DFT results

r2SCAN+SOC run on AgBa₂In₄Pd₃ in C222 finished: DOS within ~0.4 eV of EF = 0.557 states/eV per atom